First-principles data

crystal & symmetry & method & remark & ΔE_mix vs. Fmm2 Nb2W4Mo and Fmm2 Nb2W4Ta [meV/atom] \\
\hline
Nb4W8TaMo & Amm2, no. 38 & SCAN & doubtful: it includes the strain energy of another functional's geometry & -18.90 \\